Calculated properties

Q: What does r2SCAN+rVV10 give for a surface Zn atom (bonded to 2 S, and to 2 Cl of the adsorbate; 0.3 Å below the adsorbate-free surface's top heavy atom) beside reacted SiCl4 (split into Cl3Si (on S and Zn) and Cl (on Zn)) on bare zinc-blende ZnS(110) (coverage = 0.82/nm2) (remark: other products may be lower)?
A: The shortest Zn–S bond length is 2.24 angstrom, the d_max(Zn–S) is 2.27 angstrom, the closest Zn–Cl contact distance to the adsorbate is 2.39 angstrom and the maximum Zn–Cl bond distance to the adsorbate is 2.43 angstrom.